Formula & Functional & Remark & 200 °C forward rate constant, log10(k/s⁻¹) & 300 °C forward rate constant, log10(k/s⁻¹) & 400 °C forward rate constant, log10(k/s⁻¹) \\
\hline
Al(CH$_{3}$)$_{3}$F* dissociation into Al(CH$_{3}$)$_{2}$F* and CH$_{3}$* on Ru(0001) & harmonic transition-state theory on rev-vdW-DF2 & this method missed its lab check on barriers; a bond is so stretched that an adsorbate may be little more than its pieces; a pose with a barely broken bond is lower; a reactant or product has no intact minimum & 11.8 & 11.9 & 11.9 \\